formula	symmetry	functional	calculated band gap [eV]
Rh2USi2	I4/mmm	HSE06 hybrid DFT	0.00